Simulation summary

According to DFT (PBE), ZrAg2BaTe4 (#35) (+1% uniaxial strain along [010]) has a hole mass (harmonic mean over directions) of 0.581 m_e, an energy relative to the unstrained cell of 0.537 meV/atom and a uniaxial stress, positive in tension of 0.535 GPa.

According to DFT (PBE), ordered Ba0.5Sr0.5Cl2 (#123) (remark: doubtful) has a hole mass (harmonic mean over directions) of 1.123 m_e.

At the PBEsol+D3(BJ) level, ordered GaP0.25As0.25Sb0.5 (#82) shows a hole mass (harmonic mean over directions) of 0.104 m_e.

According to r²SCAN+D3(BJ), ordered Hg0.25Mg0.75S0.5Se0.5 (#35) (remark: doubtful) has a hole mass (harmonic mean over directions) of 0.481 m_e.

At the DFT (LDA) level, ordered Sc0.25Ga0.5Al0.25N (#156) (+2.4% biaxial strain in the (0001) plane) shows a hole mass (harmonic mean over directions) of 1.710 m_e.

At the DFT (PBEsol) level, CdZnSiO4 (Pmma) (remark: doubtful) shows a hole mass (harmonic mean over directions) of 2.560 m_e.

According to DFT (PBE), Ca4PSbO (#107) (+0.8% biaxial strain in the (001) plane) has a hole mass (harmonic mean over directions) of 0.338 m_e, an energy relative to the unstrained cell of 1.067 meV/atom and a mean in-plane stress, positive in tension of 0.942 GPa.

At the PBE+U level, Ti2SnSrO6 (#123) (remark: doubtful) shows a hole mass (harmonic mean over directions) of 0.793 m_e.

According to DFT (PBEsol), Sc2O2Se (#139) has a hole mass (harmonic mean over directions) of 0.483 m_e.

According to PBE+D3(BJ), CsCdBr3 (P63/mmc) (remark: doubtful) has a hole mass (harmonic mean over directions) of 1.000 m_e.

At the DFT (PBE) level, a sheet of MoS2 shows a hole mass (harmonic mean over directions) of 0.574 m_e.

According to r²SCAN+D3(BJ), demicheleite-(Br) (BiSBr) (+0.75% uniaxial strain along [010]) has a hole mass (harmonic mean over directions) of 0.811 m_e, an energy relative to the unstrained cell of 0.240 meV/atom and a uniaxial stress, positive in tension of 0.398 GPa.